DFT results

* 4H-SiC (space group P6₃mc) in which Te replaces 2.08% of the Si atoms (1.0×10²¹ cm⁻³), ordered neutral h-site dopants, 4 C neighbors, undoped-host lattice (r2SCAN), site sym. 3m, w/o SOC: TASK on r2SCAN geometries (remark: not checked against measurements; another form is close in energy, and other methods may prefer it) calculated mean energy of the Te p level in the gap (above the valence band edge) 1.99 eV, calculated bottom of the Te p level in the gap (above the valence band edge) 1.70 eV, calculated top of the Te p level in the gap (above the valence band edge) 2.07 eV, occupation of the Te p level between the VBM and CBM 100 %, share on Te of the Te p level in the gap 33 %
* 4H-SiC (space group P6₃mc) in which Te replaces 2.78% of the Si atoms (1.3×10²¹ cm⁻³), uncharged dopants in a regular array, each on a quasi-cubic site next to 4 carbon atoms, r2SCAN lattice as before doping, mirror-only site symmetry, SOC ignored: TASK on r2SCAN geometries (remark: not checked against measurements; another form is close in energy, and other methods may prefer it) calculated mean energy of the Te p level in the gap (above the valence band edge) 2.06 eV, calculated bottom of the Te p level in the gap (above the valence band edge) 1.86 eV, calculated top of the Te p level in the gap (above the valence band edge) 2.28 eV, occupation of the Te p level between the VBM and CBM 100 %, share on Te of the Te p level in the gap 32 %
* 4H-SiC:Te (P63mc, 0.781% of Si sites, [Te] = 3.8×10²⁰ cm⁻³), ordered neutral h-site dopants, 4 C neighbors, undoped-host lattice (r2SCAN), site sym. 3m, w/o SOC: LAK on r2SCAN geometries (remark: not checked against measurements; another form is close in energy, and other methods may prefer it) calculated mean energy of the Te p level in the gap (above the valence band edge) 2.02 eV, calculated bottom of the Te p level in the gap (above the valence band edge) 1.80 eV, calculated top of the Te p level in the gap (above the valence band edge) 2.13 eV, occupation of the Te p level between the VBM and CBM 100 %, share on Te of the Te p level in the gap 34 %